Computed values

With LAK on r2SCAN geometries, we obtain for an O atom (bonded to 1 In and 2 Ga; to 2 In and 2 Ga without the defect; 2.60 Å from the defect) at interstitial H (charge +1; as a hydroxyl; nearest metals Zn at 2.4 Å, Zn at 2.5 Å, Zn at 2.6 Å, Ga at 2.6 Å and In at 2.6 Å) in melt-quenched amorphous InGaZnO4 (quench rate 270 K/ps) (remark: such values missed their lab check; a learned potential made the glass) a quadrupole coupling C_Q of ¹⁷O of 4.37 MHz.